Simulation summary

Compound  Space group  Case  Theory  Remark  Result
FeCoB2  Pmn21  -  PBEsol  -  density of states within about 0.4 eV of the Fermi level 0.683 states/eV per atom; spin polarisation near the Fermi level -51.11 %; largest spin moment on one atom 1.065 μB
monoclinic Ta3Nb2C5  No. 12  V_C^0 defect (site 2 of 3), 30-atom cell  LDA  -  density of states within about 0.4 eV of the Fermi level 0.344 states/eV per atom
triclinic Zr3CN2  No. 2  -  PBE  -  density of states within about 0.4 eV of the Fermi level 0.286 states/eV per atom
monoclinic Si4GeC  No. 6  Sb_Si defect (site 7 of 8), 1 in 24  PBE  -  density of states within about 0.4 eV of the Fermi level 0.199 states/eV per atom
orthorhombic TiCo2NiSi2  No. 26  -  PBEsol  -  density of states within about 0.4 eV of the Fermi level 0.682 states/eV per atom
rhombohedral CSi3  No. 166  P_C defect, 1 in 8  PBE  -  density of states within about 0.4 eV of the Fermi level 0.178 states/eV per atom
trigonal SnPtSSe3  No. 156  Sb_S defect, 1 in 4  LDA  -  density of states within about 0.4 eV of the Fermi level 0.243 states/eV per atom
trigonal Ti4Al2CN  No. 164  -  LDA  -  density of states within about 0.4 eV of the Fermi level 0.437 states/eV per atom
beta-titanium(III) bromide  No. 193  -  SCAN  -  density of states within about 0.4 eV of the Fermi level 0.410 states/eV per atom; spin polarisation near the Fermi level 31.09 %; largest spin moment on one atom 0.103 μB
trigonal Si4Ge3Sn  No. 156  -  r2SCAN  -  density of states within about 0.4 eV of the Fermi level 0.056 states/eV per atom
cubic nickel antimonide sulfide (NiSbS)  No. 198  -  optB88-vdW  -  density of states within about 0.4 eV of the Fermi level 0.433 states/eV per atom
hexagonal Nb3CN2  No. 187  V_Nb^0 defect (next to 6 N), 24-atom cell  SCAN  -  density of states within about 0.4 eV of the Fermi level 0.353 states/eV per atom
PdNiSi4  R-3m  neutral Pd-on-Ni antisite, 24-atom cell  PBE  -  density of states within about 0.4 eV of the Fermi level 0.306 states/eV per atom
Ni2CdO4  I41/a  -  PBEsol  -  density of states within about 0.4 eV of the Fermi level 0.335 states/eV per atom; spin polarisation near the Fermi level 53.89 %; largest spin moment on one atom 0.693 μB
orthorhombic VNb2TaO8  No. 35  v_Nb^0 defect (site 2 of 2), 24-atom cell  PBEsol  -  density of states within about 0.4 eV of the Fermi level 0.299 states/eV per atom; spin polarisation near the Fermi level 40.64 %; net spin moment of the cell 2.905 μB; largest spin moment on one atom 0.697 μB
tetragonal Mn2GaAl2Ge  No. 99  V_Ga^0 defect, 24-atom cell  PBE  -  density of states within about 0.4 eV of the Fermi level 0.481 states/eV per atom; spin polarisation near the Fermi level -19.81 %; net spin moment of the cell 16.52 μB; largest spin moment on one atom 2.164 μB
LuScSbBi  R3m  -  PBE  -  density of states within about 0.4 eV of the Fermi level 0.188 states/eV per atom
hexagonal NbMoTe4  No. 187  -  r2SCAN  -  density of states within about 0.4 eV of the Fermi level 0.438 states/eV per atom
LaIrSi3  I4mm  Pd substituting for Ir, 1 in 5  r2SCAN  -  density of states within about 0.4 eV of the Fermi level 0.305 states/eV per atom
tetragonal InBSb2  No. 115  -  PBE  -  density of states within about 0.4 eV of the Fermi level 0.194 states/eV per atom
NbTi3C4  Pmmm  B substituting for C (site 2 of 3), 6.25% B  PBEsol  -  density of states within about 0.4 eV of the Fermi level 0.246 states/eV per atom
monoclinic Pt2Ni2GeSi3  No. 6  Pd_Pt defect (site 1 of 2), 12.5% Pd  PBEsol  -  density of states within about 0.4 eV of the Fermi level 0.261 states/eV per atom
hexagonal Be2YN2Br  No. 187  Te_Br defect, 1 in 4  r2SCAN  doubtful: the average over energy may be far from the value at the Fermi level itself, and can even change the other way  density of states within about 0.4 eV of the Fermi level 0.245 states/eV per atom
MnP-type platinum monosilicide  -  Zn_Pt defect, 1 in 16  PBE  -  density of states within about 0.4 eV of the Fermi level 0.275 states/eV per atom